Formula & Symmetry & Method & Electron MFP at 300 K from r²SCAN [nm] \\
\hline
rhombohedral Hf$_{3}$O & R$\bar{3}$c & phonons alone in r²SCAN, at 300 K & 8.0 \\
rhombohedral La$_{2}$Ni$_{2}$Te & R$\bar{3}$m & phonons alone in r²SCAN, at 300 K & 3.2 \\
Ta9W & Cmmm & phonons alone in r²SCAN, at 300 K & 3.4 \\
trigonal Ni$_{2}$Be$_{2}$P & P3m1 & phonons alone in r²SCAN, at 300 K & 10.4 \\
cubic ScMg$_{4}$Hf$_{3}$Ir$_{8}$ & Pm$\bar{3}$m & phonons alone in r²SCAN, at 300 K & 34.5 \\
tetragonal NiCu$_{2}$Al$_{6}$ & I4/mmm & phonons alone in r²SCAN, at 300 K & 18.7 \\
hexagonal Ni$_{3}$InSn$_{2}$ & P6/mmm & phonons alone in r²SCAN, at 300 K & 19.5 \\
Bi3Po2Te2 & R-3m & phonons alone in r²SCAN, at 300 K & 3.3 \\